Computed values

formula & space group & system & functional & remark & result \\
\hline
α-quartz SiO$_2$ & - & nearest-neighbor F$_\text{O}$–C$_\text{Si}$ pair, net spin moment: 0 μB for charge +1, 1 μB for charge 0, metastable defect configuration for charge +1 & HISS & it has rearranged away from the named sites; such values missed their lab check & photoluminescence linewidth at 0 K for recombination of a conduction-band electron with the defect in charge state +1 0.62 eV; full width at half maximum of the emission band at 0 K for hole capture at charge 0 1.01 eV \\
4H-SiC & P6$_3$mc & Al$_\text{C}$, hexagonal C site, spin moment 1 μB in charge state 0 and 0 μB in charge state -1, metastable in charge state -1 & HISS & the same atoms are lower as another defect; such values missed their lab check & photoluminescence linewidth at 0 K for recombination of a conduction-band electron with the defect in charge state 0 0.42 eV; full width at half maximum of the emission band at 0 K for hole capture at charge -1 0.40 eV \\
hexagonal La2O3 & P-3m1 & vanadium (V, which isn't a vacancy) on La's site, net spin 2 μB at charge 0 and 3 μB at charge -1 & DD-r²SCAN & one vibration describes it poorly; the host also self-traps holes; such values missed their lab check & full width at half maximum of the emission band at 0 K for hole capture at charge -1 0.39 eV \\
monoclinic HfO$_2$ & P2$_1$/c & nearest-neighbor H$_\text{i}$–Nb$_\text{Hf}$ pair, spin-polarized, total moment 0 μB at charge state 0 and 1 μB at charge state -1 & DD-r²SCAN & the host also self-traps holes; such values missed their lab check & full width at half maximum of the emission band at 0 K for hole capture at charge -1 0.54 eV \\
beta-Si$_3$N$_4$ & P6$_3$/m & nearest-neighbor C$_\text{N}$–B$_\text{Si}$ pair, on N bonded to 3 Si at 1.74 Å on average, magnetization 1 μB per cell at charge -1 and 0 μB per cell at charge -2, not the lowest-energy form at charge -1 & DFT-HSE06 & the pair isn't bound at some charges; such values missed their lab check & photoluminescence linewidth at 0 K for recombination of a conduction-band electron with the defect in charge state -1 0.60 eV; full width at half maximum of the emission band at 0 K for hole capture at charge -2 0.63 eV \\
rhombohedral LaAlO3 & R-3c & Cu on Al's site, net spin 1 μB at charge -1 and 0 μB at charge -2 & HISS & such values missed their lab check & full width at half maximum of the emission band at 0 K for hole capture at charge -2 0.56 eV \\
baddeleyite (ZrO$_2$) & - & O$_\text{i}$, spin-polarized, total moment 1 μB at charge state -1 and 0 μB at charge state -2 & DD-r²SCAN & one charge is never the lowest (negative U); the host also self-traps holes; such values missed their lab check & full width at half maximum of the emission band at 0 K for hole capture at charge -2 0.55 eV \\
wurtzite AlN & P63mc & Ga on Al's site next to a vacancy of N, net spin 1 μB at charge 0 and 0 μB at charge -1, in a metastable form at charge 0 & DFT-r2SCAN & a lower electronic state was found; such values missed their lab check & full width at half maximum of the emission band at 0 K for hole capture at charge -1 0.52 eV \\
AlAs & - & V$_\text{As}$, spin-polarized, total moment 0 μB at charge state +1 and 1 μB at charge state 0 & HISS & one charge is never the lowest (negative U); such values missed their lab check & full width at half maximum of the emission band at 0 K for hole capture at charge 0 0.25 eV \\
GaAs & - & Au$_\text{Ga}$, spin-polarized, total moment 2 μB at charge state 0 and 1 μB at charge state -1 & DFT-r2SCAN & the spin is unsure; such values missed their lab check & photoluminescence linewidth at 0 K for recombination of a conduction-band electron with the defect in charge state 0 0.09 eV; full width at half maximum of the emission band at 0 K for hole capture at charge -1 0.08 eV \\
C & Fd-3m & O on C's site next to a vacancy of C, net spin 2 μB at charge 0 and 3 μB at charge -1 & HISS & the spin is unsure; such values missed their lab check & full width at half maximum of the emission band at 0 K for hole capture at charge -1 0.38 eV \\
GaN & - & nearest-neighbor S$_\text{N}$–F$_\text{N}$ pair, spin-polarized, total moment 1 μB at charge state +2 and 0 μB at charge state +1 & DD-r²SCAN & one charge is never the lowest (negative U); the pair isn't bound at some charges; such values missed their lab check & photoluminescence linewidth at 0 K for recombination of a conduction-band electron with the defect in charge state +2 0.42 eV; full width at half maximum of the emission band at 0 K for hole capture at charge +1 0.43 eV \\
ZrHfO$_4$ & Pc & Rh$_\text{Hf}$, spin-polarized, total moment 1 μB at charge state 0 and 0 μB at charge state -1 & HISS & such values missed their lab check & photoluminescence linewidth at 0 K for recombination of a conduction-band electron with the defect in charge state 0 0.56 eV \\
Si & - & nearest-neighbor Zn$_\text{Si}$–Sn$_\text{Si}$ pair, spin-polarized, total moment 1 μB at charge state -1 and 0 μB at charge state -2 & DFT-r2SCAN & such values missed their lab check & full width at half maximum of the emission band at 0 K for hole capture at charge -2 0.12 eV \\
alpha-Al$_2$O$_3$ & R$\bar{3}$c & Fe$_\text{i}$, net spin moment: 2 μB for charge +2, 3 μB for charge +1, metastable defect configuration for charge +2 & DFT-HSE06 & a lower electronic state was found; such values missed their lab check & photoluminescence linewidth at 0 K for recombination of a conduction-band electron with the defect in charge state +2 0.85 eV; full width at half maximum of the emission band at 0 K for hole capture at charge +1 0.80 eV \\
cubic Y2O3 & Ia-3 & Ni on Y's site, on the Y site with 6 O neighbours at a mean 2.28 Å, net spin 2 μB at charge -1 and 1 μB at charge -2, in a metastable form at charge -2 & DD-r²SCAN & one vibration describes it poorly; the host also self-traps holes; such values missed their lab check & full width at half maximum of the emission band at 0 K for hole capture at charge -2 0.47 eV \\